Computed values

Compound  Space group  Case  Method  Remark  Result
dissociation of adsorbed CH$_3$N into adsorbed CH$_2$N and H on Mo/N-terminated β-Mo$_2$N(001)  -  -  optB88-vdW//rev-vdW-DF2  not checked against measurements  reaction energy at infinite separation of the adsorbed species -0.10 eV
pristine monoclinic HfO$_2$(001)  -  F atom (in F5W; bonded to W, and to 2 Hf of the surface) of reacted WF6 (split into F5OW (with O from the slab, on Hf) and F (on Hf)), surface concentration Γ = 0.95 nm⁻²  PBEsol ΔSCF on r²SCAN+rVV10 geometries  its lab check passed, but had no case like this; the surface is metastable, as it has a lower form; other products may be lower  E$_B$(F 1s) (adsorbate-free surface E$_{vac}$ = 0, calibrated to one experimental line) 692.38 eV
titanium disilicide  Cmcm, no. 63  hop of a host Si atom into an adjacent Si vacancy, jump distance 3.13 Å, (Δx, Δy, Δz) = (0.5, -0.19, 0) fractional, start: Si on 4c, d$_{NN}$(Si-Si) = 2.38 Å, end: Si on 4c, d$_{NN}$(Si-Si) = 2.51 Å  PBEsol + a wind-force scattering model  the same calculation in r2SCAN missed its lab check; the scattering model may not suit this case; its sign is often wrong in transition metals  electron-wind coefficient K = Z*$_{wind}$ ρ for current along the jump (negative for a push along the electron flow) -102 micro-ohm cm
amorphous MgSiO3  -  reaction Si-O + H2O → Si-OH + H-O of one molecule with one Si-O bond, at one 1.71 Å bond picked for a low product, with the attacked Si bonded to 4 O, and the leaving O to 2 Si and 1 Mg at angles of 112° and 112° to the bond, at the transition state  r²SCAN+rVV10  a learned potential made the glass; other bonds change too  imaginary wavenumber ν̃‡ with the spectator glass atoms fixed 265 cm-1; distance of the departing oxygen atom from the attacked silicon atom 1.80 Å; Si–O distance (attacked atom to the molecule's O) 2.14 Å; r(O_mol···H_transferred) 1.41 Å; distance between the leaving O and the transferred H 1.06 Å
CH$_3$O/ZrSi$_2$(021) adlayer (Si-terminated substrate, axes c < a < b)  -  A = 0.92 nm²  r²SCAN+rVV10//rev-vdW-DF2  not checked against measurements  average formation energy ΔE$_{form}$ per adsorbed species at 1.1 adsorbates/nm², with gaseous CH$_4$, H$_2$O and H$_2$ as references -0.50 eV; average formation energy ΔE$_{form}$ per adsorbed species at 3.3 adsorbates/nm², with gaseous CH$_4$, H$_2$O and H$_2$ as references -0.36 eV
bare α-Al2O3(0001)  -  C atom (in C2H6N; bonded to 3 H and N; one of 2 alike) of the adsorbed product of the step SiMe2(NMe2)2 → SiMe2(NMe2)* + NMe2*, coverage 0.73 per nm²  r²SCAN ΔSCF on r²SCAN+rVV10 geometries  not checked against measurements; the product may have lower forms  C 1s BE shift referenced to C attached to 3 H and one N in BDMADMS vapor -1.40 eV; initial-state component of the C 1s chemical shift with respect to C with one N and 3 H neighbours in bis(dimethylamino)dimethylsilane vapour -0.60 eV; relaxation part of the C 1s BE shift with respect to C bonded to 3 H and one N in gas-phase BDMADMS -0.80 eV
Me-amd adsorbed on Al-terminated θ-CuAl2(001) precovered with 10.9 Al per nm²  -  1.46 nm² cell, Me-amd: N,N'-dimethylacetamidinate  RPBE//rev-vdW-DF2  the same calculation in rev-vdW-DF2 missed its lab check on clean surfaces  E$_f$ [CH$_4$(g)/NH$_3$(g)/H$_2$(g) reference] 4.11 eV; ΔΔE_ads vs. clean surface (positive = weaker binding) 0.04 eV
W substituting for one Al atom at a depth of 1.1 Å in Al-terminated Al$_3$Ta(110)  -  -  RPBE on rescaled rev-vdW-DF2 geometries  the same calculation in rev-vdW-DF2 missed its lab check on pure metals  substitutional energy of W at the Al site (μ_W and μ_Al from the pure solids) 1.29 eV; segregation energy E$_{seg}$ with respect to the same type of site at a depth of 4.0 Å (negative if this site is favoured) -0.25 eV